DFT results

At the HSE06 level, O on N's site in wurtzite AlN [P63mc] (charge -1, O relaxed off the site) shows an interatomic distance between O and the closest of the aluminum atoms neighboring it or its unrelaxed position of 1.75 Å, a k_stretch(O–Al) for the Al closest to O among those adjacent to it or to its initial site of 15.3 eV/Å², an O–Al distance for the 2nd to 3rd nearest Al atoms among the neighbors of O and of its initial site of 1.83 Å, a spring constant for stretching between oxygen and each of the 2nd through 3rd closest aluminum atoms adjacent to it or to its initial position of 8.9 eV/Å², an interatomic distance between O and the 4th nearest of the aluminum atoms neighboring it or its starting position of 2.80 Å and a radial force constant for the 4th shortest O–Al contact (counting Al atoms neighbouring O or its unrelaxed site) of 0.5 eV/Å². At the r²SCAN level, an oxygen interstitial (O_i) in zinc blende AlAs [F-43m, cubic] (charge -2) shows a d_O–Al (4 nearest Al) of 1.97 Å, a radial force constant k_r between O and each of its 4 nearest Al neighbours of 1.8 eV/Å², a d_O–As (6 nearest As) of 2.99 Å and a radial force constant k_r between O and each of its 6 nearest As neighbours of 2.6 eV/Å².